In₂GaAlS₆ (Cm)
functional: MACE-MPA-0 (machine-learned potential)
bulk modulus: 54 GPa

Ta₄Nb₃C₇ (R3̄m)
functional: PET-OMat-S (machine-learned potential)
bulk modulus: 302 GPa

KBiHf2O6 (C2/m)
functional: GGA-PBE
bulk modulus: 80 GPa

hexagonal tungstia (P6/mmm)
functional: GGA-PBEsol
bulk modulus: 186 GPa
experimental value: WO3 (P21/c): bulk modulus = 27 GPa

SbSe₃ (P4/mmm)
functional: GGA-PBEsol
bulk modulus: 75 GPa

Zn₅MnSe₂Te₄ (Cm)
functional: MACE-MPA-0 (machine-learned potential)
bulk modulus: 47 GPa

alpha-elemental tantalum
functional: PET-OMat-S (machine-learned potential)
bulk modulus: 187 GPa
experimental value: bulk modulus = 200 GPa (298 K, isothermal)

Si3Ge2Sn (P3m1)
functional: GGA-PBEsol
bulk modulus: 72 GPa

LaBi₂O₄Cl (P4/mmm), with the lattice vectors of YBi₂O₄Cl
functional: GGA-PBEsol
bulk modulus: 102 GPa

CuPt-ordered GaP₀.₅As₀.₅ (R3m), with the lattice vectors of Al₂PAs
functional: GGA-PBEsol
bulk modulus: 72 GPa

Co₂PtNi₅ (P4/mmm)
functional: EAM (force field)
bulk modulus: 189 GPa

LuTiSO6 (P312)
functional: MACE-MPA-0 (machine-learned potential)
bulk modulus: 155 GPa